compound, space group, functional, result
SrCoSe2O8, R-3, r2SCAN+U, average Bader volume of Sr 17.6 Å3; average Bader volume of Co 9.1 Å3; average Bader volume of Se 8.1 Å3; average Bader volume of O 13.9 Å3
Mo8NbTa2, C2/m, r2SCAN, average Bader volume of Ta 15.6 Å3; average Bader volume of Nb 14.5 Å3; average Bader volume of Mo 16.6 Å3